{"compound": "GaxB1−xN (x = 0.75)", "space_group": "#186", "system": "random mixed crystal", "method": "HSE06 hybrid DFT", "calculated band gap [eV]": 3.6}
{"compound": "BaZr0.476Ti0.524O3", "space_group": "Pm-3m", "system": "random alloy", "method": "HSE06 hybrid DFT", "calculated band gap [eV]": 4.0}